Formula	Symmetry	Case	Theory	Cr Bader charge [e]	Atomic magnetic moment of chromium [Bohr magnetons]	Relaxation volume ΔV<sub>rel</sub> [Å³]	Minimum Cr-Ta distance [Å]
Ta	P4<sub>2</sub>/mnm	Cr in an interstitial position (Cr<sub>i</sub>)	r2SCAN meta-GGA	-0.80	0	13.8	2.16